Simulation summary

* NiVCaAs2 [#119]: DFT (r2SCAN) average volume per atom 18.4 Å^3/atom
* Zr2N2Se [#194], external pressure of 12 GPa: DFT (LDA) min. optical phonon freq. at Γ (imag. as negative) 91.15 cm-1
* BiBaSbO6 [#149]: DFT-PBEsol average volume per atom 16.5 Å^3/atom
* Na2BeGeSe3S [P1]: PET-OMat-S (machine-learned potential) average volume per atom 24.1 Å^3/atom